Computed values

Ag at the Σ7 (321)[-111] symmetric tilt grain boundary in fcc Ir, substituting on the most compressed Ir site, one solute atom per 0.83 nm² / r²SCAN (remark: this method missed its lab check) / energy change on moving the solute from a substitutional site in bulk Ir to the segregation site: 0.18 eV